DFT results

According to DFT (r2SCAN), MoMnGaC [P-3m1, #164] has a theoretical band gap of 0.00 eV.